{"compound": "ScAsSe3", "space_group": "Pnma", "system": "temperature: 300", "method": "Boltzmann equation in r²SCAN+rVV10", "r2SCAN BTE lattice thermal conductivity at 300 K, averaged over x, y and z [W/mK]": 3.96, "smallest principal value of the lattice thermal conductivity tensor at 300 K from r²SCAN with van der Waals interactions [W/mK]": 1.59, "r2SCAN+rVV10 anisotropy ratio (max/min) of the lattice thermal conductivity at 300 K": 4.9, "mean relative phonon linewidth at 300 K (dispersion-corrected r2SCAN) [%]": 1.5, "fractional contribution of intermode tunnelling to κ_ph at T = 300 K from the phonon Boltzmann equation in r2SCAN [%]": 3.82}
{"compound": "TiAuTl", "space_group": "F-43m", "system": "temperature: 300", "method": "Boltzmann equation in r²SCAN", "r2SCAN BTE lattice thermal conductivity at 300 K, averaged over x, y and z [W/mK]": 8.29, "κ_lat along the lowest-conductivity axis (T = 300 K, BTE, r²SCAN) [W/mK]": 8.29, "lattice thermal conductivity anisotropy ratio κ_max/κ_min at 300 K (BTE, r2SCAN)": 1.00, "average phonon linewidth-to-frequency ratio at 300 K from the Boltzmann transport equation with r2SCAN [%]": 1.20, "fractional contribution of intermode tunnelling to κ_ph at T = 300 K from the phonon Boltzmann equation in r2SCAN [%]": 1.00}
{"compound": "HgGaAlSiAs4", "space_group": "I-4", "system": "temperature: 300, grain: 50", "method": "Boltzmann equation in r²SCAN+rVV10", "r2SCAN BTE lattice thermal conductivity at 300 K, averaged over x, y and z [W/mK]": 6.95, "κ_lat along the lowest-conductivity axis (T = 300 K, BTE, r²SCAN) [W/mK]": 6.53, "lattice thermal conductivity anisotropy ratio κ_max/κ_min at 300 K (BTE, r2SCAN)": 1.10, "average phonon linewidth-to-frequency ratio at 300 K from the Boltzmann transport equation with r2SCAN [%]": 0.86, "fractional contribution of intermode tunnelling to κ_ph at T = 300 K from the phonon Boltzmann equation in r2SCAN [%]": 1.01, "mean phonon thermal conductivity κ_ph at 300 K and 50 nm grain size calculated using r2SCAN with van der Waals corrections [W/mK]": 2.7}
{"compound": "ZnAl2GeSb4", "space_group": "I-42m", "system": "temperature: 300", "method": "Boltzmann equation in r²SCAN", "r2SCAN BTE lattice thermal conductivity at 300 K, averaged over x, y and z [W/mK]": 27.08, "κ_lat along the lowest-conductivity axis (T = 300 K, BTE, r²SCAN) [W/mK]": 26.69, "lattice thermal conductivity anisotropy ratio κ_max/κ_min at 300 K (BTE, r2SCAN)": 1.02, "average phonon linewidth-to-frequency ratio at 300 K from the Boltzmann transport equation with r2SCAN [%]": 0.51, "fractional contribution of intermode tunnelling to κ_ph at T = 300 K from the phonon Boltzmann equation in r2SCAN [%]": 0.26}